Computed values

With r2SCAN meta-GGA, we obtain for LiSc2SbO6 in R3 a change of the mean refractive index with pressure of -0.42 10⁻³ per GPa, a largest stress-optic coefficient of 4.79 per TPa, a largest acousto-optic figure of merit for longitudinal sound of 0.76 10⁻¹⁵ s³/kg and a largest Brillouin figure n⁷p²/ρv of 20.0 10⁻⁹ m² s/kg.
Calculations on AlLiP2Se6 in P312, No. 149 with rev-vdW-DF2 yield an energy of formation of -0.50 eV per atom.